Simulation summary

## InAl3P4 [P-43m], Rh on In's site, an ordered alloy
r2SCAN with HSE06 band edges results
remark: less sure for a partly filled d or f shell; a charge may not be stable; the host's gap may be too narrow
trap level Et − Ev (−2/−1): 2.38 eV
trap depth Ec − Et (−2/−1): 0.03 eV

## α-cristobalite SiO2(101) surface with 4.9 single silanol groups per nm², band of the rock of CH2 bonded to C and N (mixed with the torsion of OH bonded to Si; C-C stretch of CH2 bonded to two C; the 2nd highest in wavenumber of 4 such; one mode per cell) at the reacting site after the step O-H* + SiMe3(NC4H8) → O-SiMe2(NC4H8)* + CH4, cell covering 1.6 square nanometres
rev-vdW-DF2 results
remark: not checked against measurements; the product may have lower forms
infrared intensity per cell for polarization perpendicular to the surface: 0.5 km/mol

## P21/c monoclinic phase of HfO2 with La dopants at 6.25% of cation sites and charge-neutralizing O vacancies at 1.56% of sites, polar-phase (001) in-plane lattice, ε∥ = 0%, this phase in its lowest-energy epitaxial orientation, single quasirandom Hf30La2O63 supercell
DFT-LDA results
remark: not checked against measurements
calculated band-gap energy (counting any defect levels): 3.57 eV

## Ga_Hf defect near the interface between amorphous HfO2 and the amorphous InGa3Zn2O8 beneath it, interface 2, depth 5.8 Å into a-HfO2, 7 oxygen neighbors
HISS results
remark: one site in one model; includes a wider rearrangement of the stack; involves a charge at which the stack's own anions bond to each other; the same calculation in HSE06 missed its lab check
U_eff = E(q+1) + E(q−1) − 2E(q) at q = 0: -1.76 eV

## 4H-SiC, Al–C complex (Al_Si–C_i), 4H polytype, charge +3, Cs symmetry, local vibrational mode: the 3rd highest of 7 found about its light atoms
DFT (r2SCAN) results
remark: further local modes may be missing; may lie within the host's longitudinal optical band
harmonic vibrational frequency: 978 cm⁻¹

## amorphous In-Zn mixed oxide with a molar In-to-Zn ratio of 1:2, Zn atom (bonded to 4 O; 2.85 Å from the defect) at an O vacancy holding one H (charge +1; as H on metal; the missing O was bonded to 1 In and 3 Zn; nearest metals Zn at 1.7 Å, In at 1.9 Å, Zn at 2.2 Å, Zn at 2.7 Å and In at 3.3 Å)
HSE06 on r2SCAN geometries results
remark: such values missed their lab check; a learned potential made the glass
⁶⁷Zn quadrupole coupling C_Q (eQV_zz/h): -11.5 MHz

## first transition state, in aqueous solution, for Si-O bond cleavage in the low-k SiOCH model cluster Si(CH3)(OH)2-OSiH3 by HF2⁻, 6 further explicit waters, etchant at 1 mol/L, associative path; at this point: Si-F forms
ωB97M-V/SMD//B3LYP-D4 results
WBI of the Si–O bond to the leaving group: 0.65
partial charge on the central Si from IAO population analysis: 1.81 e
IAO charge on the leaving O: -1.03 e
Wiberg bond index of the forming Si–F bond: 0.19

## amorphous Ga-Zn mixed oxide with a molar Ga-to-Zn ratio of 1:1, Zn atom (bonded to 4 O at 1.89 to 2.02 Å), sample 6, generated by quenching, no defect introduced
LAK on r2SCAN geometries results
remark: such values missed their lab check; a learned potential made the glass
⁶⁷Zn quadrupole coupling C_Q (eQV_zz/h): 20.6 MHz

## solution-phase reaction CH3C(O)OOH + Ge(GeH3)3(OGeH3) → CH3COOH + Ge(GeH3)2(OGeH3)2 (solvent: water), 1 M undissociated species in pure water, implicit solvent only
ωB97M-V/SMD//B3LYP-D4 results
remark: checked against only a few measurements
ΔG_rxn at 25 °C: -369.2 kJ mol⁻¹
Eel(products) − Eel(reactants): -374.0 kJ mol⁻¹

## pristine Mo(110), ordered monolayer of the alcohol C10H5F17O (R-OH → RO* + ½ H2, R = 1H,1H,2H,2H-perfluorodecyl), surface density 3.58 molecules per nm², 1 in each cell
rev-vdW-DF2 results
remark: this kind of calculation missed its lab check; such changes were mostly too negative
work function shift relative to the uncoated surface: 0.22 eV

## cubic NbN [Fm-3m], isotropic in-plane tensile strain, (110) orientation, out-of-plane lattice spacing optimized
DFT (PBEsol) results
remark: not checked against measurements; in r2SCAN the structure is unstable, or nearly so, even before it's strained; earlier instabilities weren't tested
ideal biaxial strength (first maximum of the true stress): 59.1 GPa
biaxial engineering strain at peak stress: 26 %

## the reaction Hf(CH3O)(MeCp)2(NH3)* → Hf(CH3OH)(MeCp)2(NH2)* on Hf/N-terminated HfN(100)
harmonic transition-state theory on r2SCAN+rVV10//rev-vdW-DF2 results
remark: the same calculation in rev-vdW-DF2 missed its lab check on barriers; the path's real top is probably higher; only an estimate, as no saddle converged
200 °C forward rate constant, log10(k/s⁻¹): 2.0
300 °C forward rate constant, log10(k/s⁻¹): 3.7
400 °C forward rate constant, log10(k/s⁻¹): 4.9
300 °C reverse rate constant, log10(k/s⁻¹): 8.4

## Cu [Fm-3m], ordered alloy formed by replacing 1 out of every 16 Cu atoms with Pt, neutral Cu15Pt cell with Im-3m symmetry, [110] tension, lateral contraction and shears free to relax
DFT (r2SCAN) results
relative change in volume ΔV/V0 under 1% tensile strain: 0.3 %
relative change in volume ΔV/V0 under 2.5% tensile strain: 0.7 %
relative change in volume ΔV/V0 under 5% tensile strain: 1.2 %
relative change in volume ΔV/V0 under 6.2% tensile strain: 1.4 %
relative change in volume ΔV/V0 under 7.5% tensile strain: 1.5 %
relative change in volume ΔV/V0 under 8.8% tensile strain: 1.6 %

## clean ZrN(100), ordered monolayer of the amine C6H7N (R-NH2 → RNH2*, R = phenyl), surface density 3.82 molecules per nm², 2 in each cell
rev-vdW-DF2 results
remark: not checked against measurements
average reaction energy per adsorbate (uncoated surface and gas as reference, negative = favourable): -1.21 eV
energy change per unit area on reaction of the gas with the uncoated surface (negative if energy is released): -4.6 eV/nm²
φ (uncoated substrate): 2.73 eV

## the second transition state in the aqueous cleavage of the Ge-Ge bond of Ge(GeH3)(OH)2-GeH3 (a cluster model of germanium) by OH⁻, no further explicit waters, etchant at 1 mol/L, associative path; at this point: Ge-Ge breaks
ωB97M-V/SMD//B3LYP-D4 results
Wiberg bond index of the Ge–Ge bond to the leaving group: 0.26
partial charge on the central Ge from IAO population analysis: 1.27 e
IAO charge on the leaving Ge: -0.33 e

## amorphous In-Ga-Zn-O (In:Ga:Zn = 1:2:1), Zn atom (bonded to 4 O; 2.60 Å from the defect) at interstitial H (charge -1; as H on metal; nearest metals Ga at 1.6 Å, Zn at 2.6 Å, Ga at 2.8 Å, Zn at 2.9 Å and In at 3.0 Å)
HSE06 on r2SCAN geometries results
remark: such values missed their lab check; a learned potential made the glass; usually not the lowest form at this charge; includes a lasting rearrangement of the glass
⁶⁷Zn quadrupole coupling C_Q (eQV_zz/h): -14.3 MHz

## Ru(cymene)(chd) adsorbed on Ru(10-15) precovered with 11.8 H per nm², 1.69 nm² cell, chd: 1,3-cyclohexadiene, cymene: p-cymene
RPBE//rev-vdW-DF2 results
remark: the same calculation in rev-vdW-DF2 missed its lab check on clean surfaces; an adsorbate's ring lies on the surface, and has nearly left its metal; an adsorbed state may be short-lived; it may split as it lands
adsorbate binding energy (negative = attractive): 0.48 eV
weakening of adsorption relative to the clean surface (positive if weaker): 2.53 eV

## the first transition state in the aqueous oxidation of the Ge-Si bond of Ge(SiH3)(OH)2-SiH3 (a cluster model of SiGe) by H2O2, 6 further explicit waters, etchant at 1 mol/L, multistep oxidation; at this point: Si-O forms and 2 H transfers
B3LYP-D4/C-PCM results
distance between the central Ge and the leaving Si: 2.415 Å
absolute value of the imaginary frequency: 634 cm⁻¹

## the reaction AlH(Me-amd)* → Al(Me-amd)* + H* on Al/Cu-terminated η2-CuAl(001) (axes b < c < a), Me-amd: N,N'-dimethylacetamidinate
rev-vdW-DF2 results
remark: this method missed its lab check; the barrier may be too low, as DFT didn't follow the whole path
forward activation barrier from the adsorbed reactant: 1.37 eV

## NH3-facilitated splitting of the Si–N linkage of Si(NH2)(OH)2-NH2 (a molecular model of silicon nitride) by water in aqueous media, extra explicit waters: 3, etchant: 1 M, mechanism: associative
DLPNO-CCSD(T)/CBS//B3LYP-D4 plus ωB97M-V/SMD solvation results
remark: this method missed its lab check
free energy of the pre-reaction complex with respect to the isolated reactants at 25 °C: 26.1 kJ mol⁻¹
free energy of TS1 (Si–O formation with H transfer) relative to the isolated reactants at 25 °C: 58.3 kJ mol⁻¹
G(first intermediate, adduct) − G(separated reactants) at 25 °C: 26.1 kJ mol⁻¹
G(INT2, adduct) − G(separated reactants) at 25 °C: 1.9 kJ mol⁻¹
free energy at 25 °C of the third activated complex (cleavage of the Si-N bond) with the separated reactants taken as zero: 12.3 kJ mol⁻¹
free energy of the product complex with respect to the isolated reactants at 25 °C: -33.4 kJ mol⁻¹

## monoclinic ZrO2 [P21/c], S on O's site, charge +3, spin 1/2, on the O site with 3 Zr at a mean 2.09 Å, about C1 symmetry, nucleus: O with 3 Zr at 2.11 to 2.27 Å and 1 S at 2.20 Å, 2.2 Å from the atom with the most spin
r2SCAN on HSE06 geometries results
remark: this charge is never the stable one
electric quadrupole interaction constant eQV_zz/h of O-17: -3.38 MHz
spin density integrated over the atom's Voronoi cell: 0.127 electrons

## amorphous SiBCN with 8 at.% H (Si28B24N54C8H10 model), reaction Si-C + CH3OH → Si-OCH3 + H-C of one molecule with one Si-C bond, for one representative 1.81 Å Si–C bond, attacked Si coordinated by 2 N and 2 C, leaving C by 2 B and 2 Si, at 81°, 104° and 132° to the breaking bond
r2SCAN on r2SCAN+rVV10 geometries results
remark: not checked against measurements; the glass is a bond-switching model; this glass's gap and easiest reactions may be those of defects
insertion energy of the intact molecule from the gas phase to a site beside the bond in the empty glass: -0.43 eV

## amorphous InGaZnO4 surface with 6.9 OH groups per square nanometer, reaction O-H* + Zr(NMe2)4 → O-Zr(NMe2)3* + HNMe2 (first ligand exchange), calculated in a cell of 1.16 square nanometers
r2SCAN+rVV10 results
remark: this method missed its lab check on barriers; no saddle was found; one patch of a glass that a learned potential made; the barrier from the intact adsorbed state is unknown; the path ends above the lowest product, and the step's own rise may be far lower
overall activation energy (maximum energy increase from any state to any later state, including desorption): 1.15 eV

## cubic Ni3Si [Pm-3m], Cl_i diffusion, p(Cl2) = 1 bar, dilute-solution approximation, compound formation neglected
r2SCAN+rVV10 + harmonic transition-state theory on rescaled r2SCAN geometries and vibrations results
remark: not checked against measurements; the small cell strains the interstitial, raising its energy; the small cell strains the saddle, raising its energy; reaching this path from the most stable site may cost more
base-10 logarithm of the permeability in atoms per meter per second at 100 °C: -72.8
base-10 logarithm of the permeability in atoms per meter per second at 400 °C: -32.5
base-10 logarithm of the permeability in atoms per meter per second at 800 °C: -13.7